Simulation summary

r²SCAN+rVV10 gives the reaction Pb* + 2 F* + 2 HCl(g) → Pb vacancy + PbCl2(g) + 2 HF(g) at a top Pb atom (originally bonded to 7 F) on (111) surface of β-PbF2 (lateral cell area of 1.35 nm²) (remark: this method missed its lab check on which materials etch; may include a rearrangement of the surface; the vacancy's form may be peculiar to r2SCAN+rVV10) an overall reaction energy per atom removed of 2.02 eV. HSE06-D3(BJ)//r²SCAN+rVV10 predicts that the reaction Co* + 2 Cl* + N2H4(g) → Co vacancy + CoCl2(N2H4)(g) at a top Co atom (originally bonded to 5 Cl) on (10-14)-oriented CoCl2 surface (lateral cell area of 1.49 nm²) (remark: not checked against measurements) has an overall reaction energy per atom removed of 1.75 eV. HSE06-D3(BJ)//r²SCAN+rVV10 gives the etch reaction 1/2 Y2O3(s) + 3 CF3COOH(g) → Y(CF3COO)3(g) + 1.5 H2O(g) of Y2O3(s) (Ia-3) (remark: only r2SCAN+rVV10 has a lab check's verdict) an overall reaction energy per atom removed of 0.60 eV. rev-vdW-DF2//r²SCAN+rVV10 gives the reaction Co* + 2 HCOOH(g) → Co(HCOO)2(g) + H2(g) at the added Co atom (originally bonded to 3 Co) on Co(0001) with an adatom (1.31 nm² cell) (remark: not checked against measurements) an overall reaction energy per atom removed of 0.97 eV. rev-vdW-DF2//r²SCAN+rVV10 predicts that the reaction Ga* + 3 F* + PMe3(g) → GaF3(PMe3)(g) at the added Ga atom (originally bonded to 6 F) on GaF3(01-12) with one added GaF3 unit (2.01 nm² cell) (remark: not checked against measurements) has an overall reaction energy per atom removed of 0.51 eV. ωB97M-V//r²SCAN+rVV10 gives the reaction Cu* + Cl* + Hacac(g) → Cu vacancy + Cu(acac)(g) + HCl(g) at a top Cu atom (originally bonded to 3 Cl) on (110)-oriented CuCl surface (lateral cell area of 1.60 nm²) (remark: r2SCAN+rVV10 missed its lab check on which materials etch; the whole slab distorted, so it may not be the real surface) an overall reaction energy per atom removed of 2.99 eV. r²SCAN+rVV10 gives the etch reaction HfF4(s) + 4 CF3COOH(g) → Hf(CF3COO)4(g) + 4 HF(g) of HfF4(s) (C2/c) an overall reaction energy per atom removed of 3.35 eV. HSE06-D3(BJ)//r²SCAN+rVV10 predicts that the etch reaction CuI(s) + 2 PMe3(g) → CuI(PMe3)2(g) of CuI(s) (F-43m) (remark: only r2SCAN+rVV10 has a lab check's verdict) has an overall reaction energy per atom removed of -0.41 eV. HSE06-D3(BJ)//r²SCAN+rVV10 predicts that the reaction Al* + 3 F* + 3 CF3COOH(g) → Al vacancy + Al(CF3COO)3(g) + 3 HF(g) at a top Al atom (originally bonded to 3 F and 3 O) on (0001) surface of fluorinated α-Al2O3, 10.2 F atoms/nm² (surface: rebuilt, cell area: 1.37 nm²) (remark: r2SCAN+rVV10 missed its lab check on which materials etch; the surface has many rebuilt forms, and lower ones may exist) has an overall reaction energy per atom removed of 4.52 eV. r²SCAN+rVV10 predicts that the reaction Cu* + 2 Cl* + 2 HNMe2(g) → Cu vacancy + Cu(NMe2)2(g) + 2 HCl(g) at a top Cu atom (originally bonded to 4 Cl) on CuCl2(001) (1.67 nm² cell) (remark: this method missed its lab check on which materials etch; a lower magnetic state may exist) has an overall reaction energy per atom removed of 4.61 eV. RPBE//r²SCAN+rVV10 predicts that the reaction Al* + 3 F* + NH3(g) → Al vacancy + AlF3(NH3)(g) at a top Al atom (originally bonded to 5 F) on non-crystalline AlF3 (lateral cell area of 1.39 nm²) (remark: not checked against measurements; one site of one small amorphous model) has an overall reaction energy per atom removed of 0.94 eV. rev-vdW-DF2//r²SCAN+rVV10 predicts that the etch reaction SnF4(s) + 2 Hacnac(g) → SnF2(acnac)2(g) + 2 HF(g) (acnac = 4-iminopent-2-en-2-olate) of SnF4(s) (I4/mmm) (remark: only r2SCAN+rVV10 has a lab check's verdict) has an overall reaction energy per atom removed of 0.61 eV. rev-vdW-DF2//r²SCAN+rVV10 gives the reaction La* + 3 Cl* + 2 HI(g) → La vacancy + LaClI2(g) + 2 HCl(g) at a top La atom (originally bonded to 8 Cl) on (10-10)-oriented LaCl3 surface (lateral cell area of 1.96 nm²) (remark: r2SCAN+rVV10 missed its lab check on which materials etch) an overall reaction energy per atom removed of 4.63 eV. RPBE//r²SCAN+rVV10 predicts that the reaction Zr* + 4 F* + 4 HNMe2(g) → Zr vacancy + Zr(NMe2)4(g) + 4 HF(g) at a top Zr atom (originally bonded to 6 F; already out on the surface, 6.4 Å from its lattice site) on fluorinated (-111) surface of monoclinic ZrO2 with 18.0 F atoms per nm² (surface: rebuilt, cell area: 1.33 nm²) (remark: r2SCAN+rVV10 missed its lab check on which materials etch; the surface has many rebuilt forms, and lower ones may exist; the surface is metastable, as it has a lower form) has an overall reaction energy per atom removed of 6.24 eV. rev-vdW-DF2//r²SCAN+rVV10 predicts that the reaction Ba* + 2 F* + H(Me2amd)(g) → Ba vacancy + BaF(Me2amd)(g) + HF(g) (Me2amd = N,N'-dimethylacetamidinate) at a top Ba atom (originally bonded to 7 F) on (111)-oriented BaF2 surface (lateral cell area of 1.48 nm²) (remark: r2SCAN+rVV10 missed its lab check on which materials etch) has an overall reaction energy per atom removed of 6.14 eV. r²SCAN+rVV10 predicts that the reaction Mg* + 2 F* + C2H6(g) → Mg vacancy + MgF(C2H5)(g) + HF(g) at a top Mg atom (originally bonded to 5 F) on (110)-oriented MgF2 surface (lateral cell area of 1.58 nm²) (remark: this method missed its lab check on which materials etch) has an overall reaction energy per atom removed of 8.43 eV. rev-vdW-DF2//r²SCAN+rVV10 predicts that the reaction Fe* + 2 Cl* + 2 CH4(g) → Fe vacancy + Fe(CH3)2(g) + 2 HCl(g) at a top Fe atom (originally bonded to 5 Cl) on (10-14)-oriented FeCl2 surface (lateral cell area of 1.50 nm²) (remark: r2SCAN+rVV10 missed its lab check on which materials etch; includes a rearrangement of the surface; its electronic state is in doubt; the vacancy's form may be peculiar to r2SCAN+rVV10) has an overall reaction energy per atom removed of 5.59 eV. RPBE//r²SCAN+rVV10 gives the etch reaction NiCl2(s) + 2 CH3COOH(g) → Ni(CH3COO)2(g) + 2 HCl(g) of NiCl2(s) (R-3m) (remark: only r2SCAN+rVV10 has a lab check's verdict; a structure isn't fully relaxed; another spin state is close in energy) an overall reaction energy per atom removed of 1.26 eV. rev-vdW-DF2//r²SCAN+rVV10 gives the reaction Hf* + 4 F* + 4 CH3SH(g) → Hf vacancy + Hf(SCH3)4(g) + 4 HF(g) at a top Hf atom (originally bonded to 6 F) on (100)-oriented HfF4 surface (lateral cell area of 1.52 nm²) (remark: r2SCAN+rVV10 missed its lab check on which materials etch) an overall reaction energy per atom removed of 6.27 eV. rev-vdW-DF2//r²SCAN+rVV10 gives the reaction Zn* + 2 F* + H(Me2amd)(g) → ZnF(Me2amd)(g) + HF(g) (Me2amd = N,N'-dimethylacetamidinate) at the added Zn atom (originally bonded to 5 F) on ZnF2(110) with an extra ZnF2 formula unit (lateral cell area of 1.65 nm²) (remark: r2SCAN+rVV10 missed its lab check on which materials etch) an overall reaction energy per atom removed of 1.71 eV. r²SCAN+rVV10 gives the etch reaction PdCl2(s) + 2 HNMe2(g) → Pd(NMe2)2(g) + 2 HCl(g) of PdCl2(s) (Pnnm) an overall reaction energy per atom removed of 3.67 eV. ωB97M-V//r²SCAN+rVV10 gives the etch reaction MgCl2(s) + 2 SMe2(g) → MgCl2(SMe2)2(g) of MgCl2(s) (R-3m) (remark: only r2SCAN+rVV10 has a lab check's verdict) an overall reaction energy per atom removed of 0.83 eV. RPBE//r²SCAN+rVV10 predicts that the etch reaction SrF2(s) + PEt3(g) → SrF2(PEt3)(g) of SrF2(s) (Fm-3m) (remark: only r2SCAN+rVV10 has a lab check's verdict) has an overall reaction energy per atom removed of 2.72 eV. rev-vdW-DF2//r²SCAN+rVV10 gives the reaction Ti* + 4 F* + 4 HI(g) → Ti vacancy + TiI4(g) + 4 HF(g) at a top Ti atom (originally bonded to 4 O and 2 F) on fluorinated anatase TiO2(101) carrying 10.3 F/nm² (lateral cell area of 1.16 nm²) (remark: r2SCAN+rVV10 missed its lab check on which materials etch) an overall reaction energy per atom removed of 4.07 eV.